When a Sn atom occupying an Al lattice site in AlInScN$_3$ [P2/m, No. 10] (substituted fraction x = 1/4) is calculated with HSE (remark: doubtful: it includes the strain energy of another functional's geometry), the substitution energy E$_{sub}$ is 4.10 eV. When NbTiHfTe$_6$ [Cm, No. 8] is calculated with rVV10, the volume per atom is 29.7 Å³ per atom. When Cu$_2$SiSSe$_2$ [Cmc2$_1$, No. 36] is calculated with evGW0@PBEsol, the calculated energy gap is 1.74 eV. We ran r2SCAN+rVV10 on a (100)-oriented surface of Cu$_2$NiSi [I$\bar{4}$m2, No. 119] (7.2 Å thick film) and found that its surface energy is 2.00 J m⁻². When a (010)-oriented surface of Bi$_2$AgSe$_3$Cl [P2$_1$/m, No. 11] (6.1 Å thick film) is calculated with LDA, the E$_{vac}$ − E$_{VBM}$ is 5.63 eV. We ran HSE on a neutral Se vacancy (next to 2 Cd and 2 Zn) in Zn$_4$Cd$_3$Se$_7$ [R3, No. 146] (pure-element reservoirs, 28-atom supercell) and found that its E$_{form}$ is 3.08 eV. When a two-dimensional structure of Mo$_2$NbSSe$_5$ [Cm, No. 8] (1L) is calculated with rVV10 (remark: doubtful), the work function is 5.56 eV. When the (11-20) surface of W2MoCrN4 [P-6m2] (7.0 Å film) is calculated with r²SCAN, the DOS near E$_F$ (about ±0.2 eV) is 0.506 states/eV per atom. We ran HSEsol on a (010)-oriented surface of CuScBaSe$_3$ [P2$_1$/m, No. 11] (8.0 Å thick film) and found that its calculated minimum direct energy gap is 2.595 eV. When a sheet of TaMo3ReS10 [Cm] (1 layer) is calculated with HSE06+D3(BJ), the calculated minimum direct energy gap is 1.335 eV. When Ga$_2$SiS [I$\bar{4}$2d, No. 122] is calculated with vdW-DF2, the calculated largest gap near E$_F$ is 1.179 eV and the calculated highest occupied to lowest unoccupied eigenvalue gap is 1.179 eV. We ran HSE on a (010)-oriented surface of Sn$_4$Ru [Ccce, No. 68] (11.8 Å thick film) and found that its work function is 3.96 eV. We ran HSE on a (100) slab of HfScMg (roughly 8 Å in thickness, outermost Mg sites occupied by In) and found that its DOS near E$_F$ (about ±0.2 eV) is 0.781 states/eV per atom. We ran LDA on a two-dimensional structure of VMg$_2$I$_6$ [C2/m, No. 12] (2-layer stack) (remark: doubtful) and found that its m$_h$* (harmonic average over directions) is 5.252 m_e. When chalcopyrite CdSiAs$_2$ [I$\bar{4}$2d, No. 122] is calculated with HSE, the m$_h$* (harmonic average over directions) is 0.177 m_e. We ran GGA-PBEsol on CuSiF6 [P-1] (remark: doubtful) and found that its calculated largest gap near E$_F$ is 4.290 eV. When InPd4Bi2Sb [Imm2] is calculated with PET-MAD-S 1.6 (machine-learned potential), the volume per atom is 21.5 Å³ per atom. When a (101) slab of MgBa (roughly 12 Å in thickness, outermost Ba sites occupied by La) is calculated with GGA-PBEsol, the average distance from each atom to its closest neighbor is 3.449 Å, the thickness excluding van der Waals radii is 8.677 Å and the distance from a substituted site to the nearest host atom in the film is 3.321 Å. We ran MS0 on a Sn atom occupying a Sb lattice site in In$_4$PAsSb$_2$ [P$\bar{4}$m2, No. 115] (substituted fraction x = 1/8) and found that its calculated highest occupied to lowest unoccupied eigenvalue gap is 0.000 eV. We ran GGA-PBEsol on Ag$_2$ClBr [Fmm2, No. 42] and found that its E$_{form}$ is -0.38 eV/atom. When the neutral Ag self-interstitial in Sn$_4$AlAg$_3$Ca$_2$ [P$\bar{4}$m2, No. 115] (30-atom simulation cell) is calculated with r²SCAN, the DOS near E$_F$ (about ±0.4 eV) is 0.204 states/eV per atom. We ran HISS on the (010) ordered Ba<sub>0.5</sub>Ca<sub>0.5</sub>CO<sub>3</sub> surface [P2<sub>1</sub>/m, No. 11] (10.4 Å slab) (remark: doubtful: it includes the strain energy of another functional's geometry) and found that its surface energy is 0.81 J m⁻². We ran r²SCAN on the (010) surface of MnOF2 [P21/c] (9.8 Å film) and found that its surface energy is 0.39 J m⁻². We ran r2SCAN+D4 on AlBiAg$_2$S$_4$ [Pmn2$_1$, No. 31] and found that its E$_{form}$ is -0.61 eV/atom. When P substituting for O (site 1 of 3) in Mg5ZnO6 [R32] (1 in 24) is calculated with GGA-PBEsol, the total spin moment m$_s$ of the cell is 1 Bohr magnetons and the highest spin magnetic moment among all atomic sites is 0.386 Bohr magnetons. We ran PBEsol+DMFT on a N atom occupying an O lattice site (next to 2 Ni) in Ni$_2$Y$_2$O$_7$ [Fd$\bar{3}$m, No. 227] (substituted fraction x = 1/28) and found that its largest paramagnetic-state d-shell local moment at long times is 0.134 Bohr magnetons and its instantaneous d-shell moment (maximum over sites) is 1.241 Bohr magnetons. We ran HSE06+D3(BJ) on a neutral S vacancy (site 4 of 8) in Sn$_3$HfS$_8$ [Pm, No. 6] (pure-element reservoirs, 24-atom supercell) (remark: doubtful: it includes the strain energy of another functional's geometry) and found that its E$_{form}$ is 2.25 eV. We ran r²SCAN on neutral Ta on the Sb site in TaTi$_5$Sb$_2$ [P$\bar{4}$m2, No. 115] (32-atom simulation cell) and found that its DOS near E$_F$ (about ±0.4 eV) is 1.203 states/eV per atom. When neutral Al on the Sb site (site 2 of 2) in AlGa$_5$N$_3$Sb$_3$ [Cm, No. 8] (pure-element reservoirs, 36-atom supercell) is calculated with AM05 (remark: doubtful: it includes the strain energy of another functional's geometry), the E$_{form}$ is 1.54 eV. When Ir substituting for Ru in TiRuNiAl [Pmmm] (1 in 8) is calculated with r²SCAN, the DOS near E$_F$ (about ±0.4 eV) is 0.669 states/eV per atom. When CdBeSe$_2$ [Pmc2$_1$, No. 26] is calculated with r2SCAN+D3(BJ), the calculated energy gap is 2.11 eV. When a (110)-oriented surface of ZnRuZr$_2$ [P4/mmm, No. 123] (9.2 Å thick film) is calculated with r2SCAN+D3(BJ)-ATM, the DOS near E$_F$ (about ±0.2 eV) is 0.575 states/eV per atom.